Simulation summary

Formula  Symmetry  System  Functional  Remark  Result
Y2TaNbO8  P2  at 12 GPa  HSE06@PBE  -  calculated direct band gap 5.852 eV
B6PSb5  P3m1, No. 156  -  LDA  -  Debye temperature from elastic wave velocities 512.5 K; harmonic mean of the directional hole effective masses 0.224 m0
RhCo intermetallic  P-3m1, No. 164  +0.5% strain applied along the [11-20] axis  PBE  -  volume 12.8 Å³/atom
Cd2SeTe  P3m1, No. 156  -  PBE  -  single-crystal elastic constant C33 67.19 GPa; single-crystal elastic constant C44 11.49 GPa; Poisson's ratio νH in the Hill approximation 0.345; longitudinal sound velocity vl (polycrystalline) 3.249 km s⁻¹; isotropic aggregate VS 1.579 km s⁻¹; Debye temperature from elastic wave velocities 164.7 K
Re2S3Te  P3m1, No. 156  -  PBE+D3(BJ)  -  net magnetization 0.09 Bohr magnetons per atom
B2PN  -  2D slab, strained -1.5% along both in-plane axes  MACE-MPA-0 (machine-learned potential)  doubtful: it relaxed to a cell whose proportions differ from the given one's by over 8%  lowest zone-center optical phonon frequency (negative if imaginary) -87.64 cm^-1
MgCdCu4Si2Se8  Pm, No. 6  biaxially strained by -1% in the (001) plane  PBE  -  average electron effective mass 0.12 m0
K5Cd2As3  I4/mmm  -  r2SCAN  -  calculated energy band gap 0.00 eV
PtPdGe2  Pmc21  +1% uniaxial strain along [001]  PBEsol  -  volume 16.0 Å³/atom
Li3AlAs2Mo2O14  P-1, No. 2  -  BLYP  -  calculated energy band gap 2.84 eV
WSiC2  P6_3mc, No. 186  -  PBEsol  -  D(E) averaged from about 0.2 eV below to about 0.2 eV above EF 0.461 states/eV per atom
hafnium niobium carbide (HfNbC2)  P4/mmm, No. 123  -  AM05  -  incompressibility 290 GPa